Calculations on Cu$_2$Pt (space group No. 63) with GGA-PBEsol yield an average volume per atom of 12.7 Å³/atom.

With GLLB-SC, we obtain for BeS$_2$Zn (space group No. 115) a conduction-band effective mass of 0.45 m_0.